First-principles data

## MgZn3S2Te2 (space group C2), +1.6% uniaxial strain along [100]
evGW0@r2SCAN results
calculated direct band gap: 3.072 eV